[SevenNet-l3i5 (machine-learned potential)] Cr10MnCu (C2/m): volume = 11.5 A^3/atom
[MACE-MPA-0 (machine-learned potential)] Sc4PSb3 (Cmmm, #65): heat of formation = -1.03 eV/atom
[rev-vdW-DF2] HfBaAs2 (R-3m, #166): heat of formation = -1.11 eV/atom
[BEEF-vdW] Al3InBa (F222, #22) (remark: doubtful): near-Fermi-level density of states (DOS, window half-width ≈ 0.4 eV) = 0.289 states/eV per atom
[MACE-MPA-0 (machine-learned potential)] AgCuBeGeSe4 (I-4, #82): heat of formation = -0.33 eV/atom
[HSE06] CaSr3O4 (Pm-3m, #221), uniaxial strain ε = -1% along [001]: theoretical minimum vertical band gap = 4.778 eV, E_strain = 0.963 meV atom⁻¹, uniaxial normal stress (compression negative) = -1.721 GPa
[r²SCAN] Al2C3 (C2/m): mean bond length between the Al site and its 6 nearest neighbours = 2.203 Å
[DD-PBE0+SOC] GeBi2Te4 (R-3m), -1% uniaxial strain along [0001] (remark: doubtful: the gap is so narrow that the bands may be crossed or inverted): theoretical minimum vertical band gap = 0.074 eV [measured: unstrained GeBi2Te4 (R-3m): band gap = 0.23 eV]
[PET-OMAD-S (machine-learned potential)] Al2RhRu (P4/mmm, #123) (remark: without LO-TO splitting): highest optical phonon frequency at Γ = 346 1/cm
[r²SCAN] AlW5 (P4/mmm, #123): near-Fermi-level density of states (DOS, window half-width ≈ 0.2 eV) = 0.925 states/eV per atom
[r²SCAN] ZnGa3Ca2 (Cm, #8): near-Fermi-level density of states (DOS, window half-width ≈ 0.2 eV) = 0.303 states/eV per atom, Drude plasma energy ħω_p averaged over directions = 3.838 eV, orientationally averaged ρλ figure of merit = 21.44 10⁻¹⁶ Ω m²
[LDA] AlGa2SbTe3 (Cm, #8) (remark: without LO-TO splitting): highest optical phonon frequency at Γ = 359 1/cm
[PET-OMAD-S (machine-learned potential)] AuSr2P (Fm-3m, #225): volume = 25.3 A^3/atom
[r²SCAN] Al2GaP2Sb (I-4m2, #119), under 3 GPa pressure: volumetric change = -3.614 %
[rVV10] Sn2TiS5Se (P3m1, #156): c33 = 36.10 GPa, c44 = 9.61 GPa, ν_H = 0.264
[PET-OMAD-S (machine-learned potential)] Al5P3As2 (Imm2, #44) (remark: without LO-TO splitting): highest optical phonon frequency at Γ = 434 1/cm
[LDA] Ti3Ge (Pm-3n, #223) (remark: without LO-TO splitting): highest optical phonon frequency at Γ = 319 1/cm
[DD-r2SCANH] Mg2GeSe4 (I-42m, #121): theoretical minimum vertical band gap = 3.874 eV [measured: Mg2GeSe4 (orthorhombic, Pnma): band gap = 2.02 eV (single crystal)]
[PBEsol] C15 Co2Nb (Fd-3m, #227) (remark: without LO-TO splitting): highest optical phonon frequency at Γ = 367 1/cm
[HSE06] Al4PAs3 (Pmm2, #25): theoretical energy gap = 1.99 eV
[MACE-MPA-0 (machine-learned potential)] Pd2Fe4Nb5Ti (I4/mmm, #139): Hill-averaged shear modulus G_H = 38.64 GPa, E_VRH = 108.0 GPa, highest Γ-point phonon frequency of the simulation cell = 286.1 1/cm, E_mix (ref. Ti3Fe2Pd and Nb3Fe2Pd, both P4/mmm) = -12.30 meV atom⁻¹, ν_H = 0.398, polycrystalline longitudinal sound velocity = 5.096 km/s
[PET-OMat-S (machine-learned potential)] SnAu4Lu (P6/mmm, #191): heat of formation = -0.46 eV/atom
[r²SCAN] Ge3Se2Te (C2/c, #15) (remark: doubtful: the gap is so narrow that the bands may be inverted): conduction-band effective mass = 0.13 m_0
[HSE12s+SOC] Ti2LaCaO6 (R32, #155): volume = 11.5 A^3/atom